| crystal | space group | theory | result |
|---|---|---|---|
| Cs<sub>2</sub>CuPuBr<sub>6</sub> | C2/m | r2SCAN+U | magnetic moment at the Pu site 4.80 μB |
| C<sub>10</sub>H<sub>9</sub>ClN<sub>2</sub>O<sub>4</sub> | Pc | r2SCAN+rVV10 | calculated smallest direct gap 3.05 eV |